{"formula": "ordered LaGa0.5Al2.5", "sg": "Amm2, no. 38", "case": "lead replacing gallium, 1 in every 4 substituted", "xc": "vdW-DF3-opt2", "remark": "doubtful", "substitution energy E_sub [eV]": 0.7}
{"formula": "Mo3Nb2W2", "sg": "C2/m, no. 12", "xc": "DFT-r2SCAN", "shortest nearest-neighbor distance [Å]": 2.728}
{"formula": "As3Ca2Pd6", "sg": "P31m, no. 157", "case": "cadmium replacing calcium, 1 in every 6 substituted", "xc": "r2SCAN+SOC", "electronic DOS in a window of about ±0.4 eV centered on the Fermi energy [states/eV per atom]": 0.322}
{"formula": "Fe3In2Ni3Pt8", "sg": "Fmm2, no. 42", "xc": "OFR2", "remark": "doubtful: it includes the strain energy of another functional's geometry", "formation enthalpy [eV per atom]": -0.3}
{"formula": "Al4CoNi2Ru", "sg": "P4/mmm, no. 123", "xc": "PBEsol+DMFT", "long-time d-shell moment in the paramagnet (maximum over sites) [μ_B]": 0.336, "max. d-shell μ_inst [μ_B]": 1.345}
{"formula": "(100)-oriented Mg2PtSiSr surface", "sg": "I4mm, no. 107", "case": "4.4-Å-thick slab", "xc": "DFT-PBEsol", "E_vac − E_F [eV]": 2.6}
{"formula": "Al6As6BiIn2Sb", "sg": "Cm, no. 8", "xc": "DFT-r2SCAN", "formation enthalpy [eV per atom]": -0.4}
{"formula": "D022 MoNi3", "case": "neutral vacant molybdenum site, periodic cell with 36 atoms", "xc": "MS1", "electronic DOS in a window of about ±0.4 eV centered on the Fermi energy [states/eV per atom]": 0.763}
{"formula": "(110)-oriented PtRh4Ti5 surface", "sg": "P4/mmm, no. 123", "case": "6.1-Å-thick slab", "xc": "DFT-PBEsol", "electronic DOS in a window of about ±0.2 eV centered on the Fermi energy [states/eV per atom]": 0.973}
{"formula": "RhSi2Y2", "case": "thin film exposing the (100) face, ~13 Å thick, indexed on the ordered crystal's axes, outermost Y replaced by La", "xc": "DFT-PBEsol", "E_vac − E_F [eV]": 2.9}
{"formula": "NbO-type MoN", "case": "neutral vacant nitrogen site, in the molybdenum-rich limit, using a cell of 24 atoms", "xc": "DFT-PBEsol", "E_form [eV]": 1.8}
{"formula": "BaAlP2O8", "sg": "P-3m1", "case": "Te substituting for P, 25% Te", "xc": "DFT-HSE06", "electronic DOS in a window of about ±0.4 eV centered on the Fermi energy [states/eV per atom]": 0.327}
{"formula": "CuS2Y", "sg": "P3m1, no. 156", "xc": "DFT-r2SCAN", "effective mass of electrons [m_e]": 0.77}
{"formula": "Pt3Ti4", "sg": "R-3, no. 148", "case": "hafnium replacing titanium (site 2 of 3), 1 in every 16 substituted", "xc": "DFT-PBEsol", "electronic DOS in a window of about ±0.4 eV centered on the Fermi energy [states/eV per atom]": 1.074}
{"formula": "(101)-oriented HfZn3Zr2 surface", "sg": "P4/mmm, no. 123", "case": "12.4-Å-thick slab", "xc": "mBEEF", "electronic DOS in a window of about ±0.2 eV centered on the Fermi energy [states/eV per atom]": 0.801}
{"formula": "(100)-oriented KLaNaNbO5 surface", "sg": "P4/nmm, no. 129", "case": "5.8-Å-thick slab", "xc": "r2SCAN+rVV10", "γ_surf [J/m^2]": 1.0}
{"formula": "Sn3Se2S4", "case": "sheet", "xc": "DFT-PBEsol", "electron affinity [eV]": 5.2}
{"formula": "Co2GaNb2Sb", "sg": "I-42d, no. 122", "case": "tantalum replacing niobium, 1 in every 8 substituted", "xc": "PBE0", "theoretical width of the largest electronic gap close to E_F [eV]": 1.936, "theoretical energy gap between occupied and unoccupied states [eV]": 1.936}
{"formula": "GaIn3N6Sc2", "sg": "C2/m, no. 12", "xc": "DFT-r2SCAN", "length of lattice vector a [Å]": 10.11, "b-axis lattice constant [Å]": 4.557, "c-axis lattice parameter [Å]": 6.432}
{"formula": "I2Mg2Se", "case": "neutral vacant selenium site in a sheet, 35 atoms per supercell, pure elements as reference", "xc": "DFT-PBEsol", "E_form [eV]": 4.1}
{"formula": "C2HfN2Ti3", "sg": "Pmmm, no. 47", "xc": "rev-vdW-DF2", "electronic DOS in a window of about ±0.4 eV centered on the Fermi energy [states/eV per atom]": 0.294}
{"formula": "(110)-oriented GeIrMnRu surface", "sg": "F-43m, no. 216", "case": "8.5-Å-thick slab", "xc": "DFT-r2SCAN", "γ_surf [J/m^2]": 1.9}
{"formula": "TiTaCo2Al4", "sg": "P4mm", "case": "Zn substituting for Al (next to 4 Co and 4 Ti), 12.5% Zn", "xc": "DFT-HSE06", "electronic DOS in a window of about ±0.4 eV centered on the Fermi energy [states/eV per atom]": 0.421}
{"formula": "Mg4N8Ta3Ti", "sg": "R-3m, no. 166", "xc": "AM05", "electronic DOS in a window of about ±0.4 eV centered on the Fermi energy [states/eV per atom]": 0.274}
{"formula": "Ba3Ge16Ir4", "sg": "Fmmm, no. 69", "case": "strontium replacing barium (18-fold site), 1 in every 6 substituted", "xc": "DFT-PBEsol", "electronic DOS in a window of about ±0.4 eV centered on the Fermi energy [states/eV per atom]": 0.439}
{"formula": "CoAg", "sg": "P-3m1", "case": "(10-10) surface, 7.0 Å film", "xc": "r2SCAN+rVV10", "remark": "doubtful: it includes the strain energy of another functional's geometry", "γ_surf [J/m^2]": 1.4}
{"formula": "(001)-oriented Au2TiZn2 surface", "sg": "Cmcm, no. 63", "case": "8.6-Å-thick slab", "xc": "DFT-HSE06", "electronic DOS in a window of about ±0.2 eV centered on the Fermi energy [states/eV per atom]": 0.446}
{"formula": "FeCo4Ni2", "sg": "R3m", "xc": "MEAM (force field)", "mean atomic volume [Å^3/atom]": 11}
{"formula": "Ca11Sr", "sg": "P4/mmm, no. 123", "case": "barium replacing calcium (site 3 of 5), 1 in every 22 substituted", "xc": "mBEEF", "electronic DOS in a window of about ±0.4 eV centered on the Fermi energy [states/eV per atom]": 1.007}
{"formula": "Mo2Ru3Ni", "sg": "P-6m2", "case": "(11-20) surface, 6.8 Å film", "xc": "DFT-PBEsol", "magnetic moment [Bohr magnetons per atom]": 0.0}
{"formula": "Cu3Au-type Pd3Sn", "case": "manganese replacing palladium, 1 in every 24 substituted", "xc": "DFT-PBEsol", "remark": "doubtful: the moment doesn't fit the electron count, so bands are partly filled on this k-mesh", "net spin magnetic moment per cell [μ_B]": 4.111, "maximum spin magnetic moment on a single atom [μ_B]": 3.864}
{"formula": "AlCaGaZn2", "case": "thin film exposing the (100) face, approximately 10 Å in thickness, {100}-oriented in the parent tetragonal frame, tin in place of the outermost aluminum", "xc": "DFT-PBEsol", "E_vac − E_F [eV]": 4.0}